DFT results

Crystal, Space group, Theory, Result
NbNi₉Si₂, P4/mmm, DFT (r2SCAN), closest Ni–Si contact distance 2.43 Å; nearest-neighbour spacing d(Ni–Ni) 2.45 Å; closest Nb–Ni contact distance 2.51 Å
In₂Pa₂S₅, Cmce, r²SCAN+rVV10, closest Pa–S contact distance 2.70 Å; closest In–S contact distance 3.13 Å
Cl₄CsLiSn, P2₁/m, r²SCAN+rVV10, closest Li–Cl contact distance 2.23 Å; closest Sn–Cl contact distance 2.55 Å; closest Cs–Cl contact distance 3.43 Å
I₈K₆Sr, Fm-3m, r²SCAN+rVV10, closest Sr–I contact distance 3.29 Å; closest K–I contact distance 3.49 Å
AsLiOU, P4/nmm, DFT (r2SCAN), closest U–O contact distance 2.33 Å; closest Li–As contact distance 2.57 Å
Ba₂Sb₃Sr₃, P6₃/mcm, r²SCAN+rVV10, closest Sr–Sb contact distance 3.30 Å; closest Ba–Sb contact distance 3.58 Å
CoGa₄PdSc₂, Amm2, DFT (r2SCAN), closest Co–Ga contact distance 2.43 Å; nearest-neighbour spacing d(Ga–Ga) 2.49 Å; closest Pd–Ga contact distance 2.53 Å; closest Sc–Co contact distance 2.75 Å; closest Sc–Pd contact distance 2.76 Å
C16H24MgN2O8, P-1, r²SCAN+rVV10, closest H–O contact distance 1.00 Å; closest H–C contact distance 1.08 Å; closest C–O contact distance 1.25 Å; closest N–C contact distance 1.34 Å; nearest-neighbour spacing d(C–C) 1.39 Å; closest Mg–O contact distance 2.02 Å
Pd9Au2Bi, P4/mmm, DFT (r2SCAN), closest Pd–Au contact distance 2.78 Å; nearest-neighbour spacing d(Pd–Pd) 2.79 Å; closest Pd–Bi contact distance 2.86 Å
Cs2Sb4O7, P-1, DFT (r2SCAN), closest Sb–O contact distance 1.95 Å; closest Cs–O contact distance 2.93 Å
HgNaPd, Imma, DFT (r2SCAN), closest Pd–Hg contact distance 2.76 Å; closest Na–Pd contact distance 3.04 Å
Mn4Pd5Zn, P4/mmm, DFT (r2SCAN), closest Pd–Zn contact distance 2.63 Å; closest Mn–Pd contact distance 2.70 Å
NiSr₃, Pnma, DFT (r2SCAN), closest Sr–Ni contact distance 3.00 Å
Hf₂Mg₃Ni₂, Cmmm, DFT (r2SCAN), nearest-neighbour spacing d(Ni–Ni) 2.52 Å; closest Mg–Ni contact distance 2.60 Å; closest Hf–Ni contact distance 2.63 Å; nearest-neighbour spacing d(Mg–Mg) 3.08 Å
AlGa₂Ni₄Sc, R-3m, DFT (r2SCAN), closest Ni–Al contact distance 2.41 Å; closest Ni–Ga contact distance 2.49 Å; closest Sc–Ni contact distance 2.59 Å
K2CdNiCl6, R-3m, r²SCAN+U+rVV10, closest Ni–Cl contact distance 2.39 Å; closest Cd–Cl contact distance 2.57 Å; closest K–Cl contact distance 3.45 Å
MnPtO4, P21/c, r²SCAN+U, closest Mn–O contact distance 1.88 Å; closest Pt–O contact distance 1.97 Å
C13H9N7O8S2Zn, C2/c, r²SCAN+rVV10, closest Zn–N contact distance 2.01 Å
CaLaAu2Sb2, P63/mmc, r²SCAN+rVV10, closest Au–Sb contact distance 2.73 Å; closest La–Au contact distance 3.17 Å; closest Ca–Sb contact distance 3.28 Å
Br₆Cu₂Np, P2₁/c, r²SCAN+U+rVV10, closest Cu–Br contact distance 2.35 Å; closest Np–Br contact distance 2.77 Å
Ir₃Mo, Pmmn, DFT (r2SCAN), nearest-neighbour spacing d(Ir–Ir) 2.68 Å; closest Mo–Ir contact distance 2.70 Å
CaMn₂Si₂, I4/mmm, DFT (r2SCAN), nearest-neighbour spacing d(Si–Si) 2.42 Å; closest Mn–Si contact distance 2.48 Å; closest Ca–Si contact distance 3.14 Å
V5CrRu4, P4/mmm, DFT (r2SCAN), closest V–Cr contact distance 2.53 Å; closest V–Ru contact distance 2.58 Å
C₃₀H₂₄F₈N₄O₈, P-1, r²SCAN+rVV10, nearest-neighbour spacing d(C–C) 1.36 Å
Pt₂Y₆Zn, Immm, DFT (r2SCAN), closest Y–Pt contact distance 2.76 Å; closest Y–Zn contact distance 3.08 Å
LuZn₂, Imma, DFT (r2SCAN), nearest-neighbour spacing d(Zn–Zn) 2.51 Å; closest Lu–Zn contact distance 2.98 Å
Sr4Ca4Mn7FeO24, Cm, r²SCAN+U, closest Mn–O contact distance 1.87 Å; closest Fe–O contact distance 1.88 Å; closest Ca–O contact distance 2.37 Å; closest Sr–O contact distance 2.45 Å
Pt₃Sc₇, P6₃mc, DFT (r2SCAN), closest Sc–Pt contact distance 2.69 Å
F₄HgTl₂, Cmmm, DFT (r2SCAN), closest Hg–F contact distance 2.25 Å; closest Tl–F contact distance 2.73 Å
TaCoIr, C2/m, DFT (r2SCAN), closest Co–Ir contact distance 2.58 Å; closest Ta–Ir contact distance 2.62 Å; nearest-neighbour spacing d(Co–Co) 2.64 Å
AgPd₃Y₄, Pmm2, DFT (r2SCAN), closest Y–Pd contact distance 2.85 Å; closest Pd–Ag contact distance 2.90 Å
Au₅BaIn₂, Pnma, DFT (r2SCAN), closest Au–In contact distance 2.70 Å; closest Ba–Au contact distance 3.42 Å